{"formula": "(101)-oriented ZrCo2Ni4 surface", "sg": "I4/mmm, tetragonal", "case": "3.7 Å film", "xc": "DFT-PBEsol", "specific surface energy [J/m²]": 2.6}
{"formula": "(110)-oriented V5Se4 surface", "sg": "I4/m, tetragonal", "case": "13.0 Å film", "xc": "DFT (r2SCAN)", "specific surface energy [J/m²]": 0.5}
{"formula": "(0001)-oriented La2O3 surface", "sg": "R-3c, rhombohedral", "case": "10.3 Å film", "xc": "r²SCAN+D4", "specific surface energy [J/m²]": 1.2}
{"formula": "(10-11)-oriented Cu2HfP2 surface", "sg": "P-3m1, trigonal", "case": "8.6 Å film", "xc": "r²SCAN+SOC", "remark": "doubtful: it includes the strain energy of another functional's geometry", "specific surface energy [J/m²]": 1.8}
{"formula": "(001)-oriented Nb2Ru surface", "sg": "I4/mmm, tetragonal", "case": "9.6 Å film", "xc": "DFT-PBEsol", "specific surface energy [J/m²]": 3.3}
{"formula": "(100)-oriented YPd3Au4 surface", "sg": "Immm, orthorhombic", "case": "9.9 Å film", "xc": "DFT-PBEsol", "specific surface energy [J/m²]": 1.5}
{"formula": "(100)-oriented WMnNi2 surface", "sg": "I4/mmm, tetragonal", "case": "5.3 Å film", "xc": "DFT-PBEsol", "specific surface energy [J/m²]": 2.9}
{"formula": "(100)-oriented CaCoMnGe2 surface", "sg": "I-4m2, tetragonal", "case": "7.9 Å film", "xc": "DFT (r2SCAN)", "remark": "doubtful: it includes the strain energy of another functional's geometry", "specific surface energy [J/m²]": 1.4}
{"formula": "(100)-oriented VHfTaC3 surface", "sg": "I4mm, tetragonal", "case": "4.7 Å film", "xc": "DFT-PBEsol", "specific surface energy [J/m²]": 3.5}
{"formula": "(11-20)-oriented CaYPd4Al2 surface", "sg": "P-6m2, hexagonal", "case": "4.3 Å film", "xc": "HSE12s", "remark": "doubtful: it includes the strain energy of another functional's geometry", "specific surface energy [J/m²]": 1.2}
{"formula": "Y6PtZn5", "sg": "Cmmm", "case": "(010) surface, 14.9 Å film", "xc": "DFT-PBEsol", "specific surface energy [J/m²]": 1.2}
{"formula": "(110)-oriented Hf5Mn4Ru surface", "sg": "P4/mmm, tetragonal", "case": "4.4 Å film", "xc": "MACE-MPA-0 (machine-learned potential)", "specific surface energy [J/m²]": 1.8}
{"formula": "(110)-oriented Hf4C3N surface", "sg": "P4/mmm, tetragonal", "case": "11.4 Å film", "xc": "hybrid DFT (HSE06)", "remark": "doubtful: it includes the strain energy of another functional's geometry", "specific surface energy [J/m²]": 1.7}
{"formula": "(110)-oriented La3CuO6 surface", "sg": "P2/m, monoclinic", "case": "6.3 Å film", "xc": "MACE-MPA-0+D3(BJ) (machine-learned potential)", "specific surface energy [J/m²]": 0.9}
{"formula": "Sr2TeBr2", "sg": "P-3m1", "case": "(11-20) surface, 4.7 Å film", "xc": "PET-MAD-S 1.6 (machine-learned potential)", "specific surface energy [J/m²]": 0.4}
{"formula": "HfSn2GeO8", "sg": "Cmmm", "case": "(010) surface, 10.0 Å film", "xc": "HISS+SOC", "remark": "doubtful: it includes the strain energy of another functional's geometry", "specific surface energy [J/m²]": 1.4}
{"formula": "(100)-oriented SrCoSi surface", "sg": "P4/nmm, tetragonal", "case": "5.8 Å film", "xc": "r²SCAN+rVV10", "specific surface energy [J/m²]": 1.3}
{"formula": "(001)-oriented MnCO3 surface", "sg": "P2/c, monoclinic", "case": "11.6 Å film", "xc": "vdW-DF-C09", "remark": "not the ground state; doubtful: it includes the strain energy of another functional's geometry", "specific surface energy [J/m²]": 0.8}
{"formula": "(100)-oriented Sc3CAs surface", "sg": "Cmcm, orthorhombic", "case": "5.3 Å film", "xc": "r²SCAN+SOC", "remark": "doubtful: it includes the strain energy of another functional's geometry", "specific surface energy [J/m²]": 1.8}
{"formula": "Y2Ge3N4O3", "sg": "P-421m", "case": "(100) surface, 11.7 Å film", "xc": "DFT (LDA)", "remark": "doubtful: it includes the strain energy of another functional's geometry", "specific surface energy [J/m²]": 2.0}
{"formula": "(110)-oriented PdAgZn2 surface", "sg": "P4/mmm, tetragonal", "case": "4.0 Å film", "xc": "vdW-DF2", "remark": "doubtful: it includes the strain energy of another functional's geometry", "specific surface energy [J/m²]": 0.7}
{"formula": "(0001)-oriented Sc4IrNi2 surface", "sg": "R-3m, rhombohedral", "case": "7.2 Å film", "xc": "DFT (r2SCAN)", "specific surface energy [J/m²]": 1.1}
{"formula": "(110)-oriented ZnGeN2 surface", "sg": "I-42d, tetragonal", "case": "8.0 Å film", "xc": "MACE-MPA-0 (machine-learned potential)", "specific surface energy [J/m²]": 1.6}
{"formula": "(11-20)-oriented TiSi2C3 surface", "sg": "P3m1, trigonal", "case": "9.4 Å film", "xc": "r²SCAN+rVV10", "specific surface energy [J/m²]": 2.6}